crystal, space group, case, theory, result
LaPt2ZnSi, "P4/nmm, No. 129", -, PET-MAD-S 1.6 (machine-learned potential), elastic constant C44 45.20 GPa; Poisson's ratio (Hill average) 0.411; longitudinal speed of sound in a polycrystal 3.687 km/s; transverse speed of sound in a polycrystal 1.431 km/s; elastic Debye temperature 182.1 K
HgGa2S2Se2, "C2, No. 5", "In at the Hg position (In_Hg), 1 in every 5 substituted", r2SCAN meta-GGA, lattice constant a 8.065 Å; lattice constant b 10.44 Å; lattice constant c 5.713 Å; mean distance from the doped site to its 4 nearest neighbours 2.630 Å; change in volume per atom 1.373 %
Hf4MnRh3 (110), "P4/mmm, No. 123", 4.5 Å thick layer, HISS, net moment 0.32 μB/atom
Ca2MgRh3, -, "(10-10) slab, approximately 10 Å thick, indexed in the ordered unit cell, with Ba on the outermost Ca sites", HISS, calculated band gap 0.00 eV